Simulation summary

We ran GGA-PBEsol on orthorhombic Co2RuGeSi2 in #38 (uniaxial strain ε = -1% along [001]) and found that its cell volume per atom is 12 Å³ per atom.
When rhombohedral Zn3CdSe2Te2 in #160 is calculated with MACE-MPA-0 (machine-learned potential), the cell volume per atom is 28 Å³ per atom.